At the ωB97X-D3(BJ) level, vapor-phase SiHCl insertion into a bond of B(CH3)3 producing CH3B(CH3)SiHClCH3 shows a B-C distance (broken bond, in the product) of 3.24 Å, a B-C Mayer bond order (broken bond, in the product) of 0.00, a B-Si distance (new bond in the product) of 2.02 Å, a B-Si Mayer bond order (new bond in the product) of 0.94, a Si-C distance (new bond in the product) of 1.87 Å and a Si-C Mayer bond order (new bond in the product) of 1.12.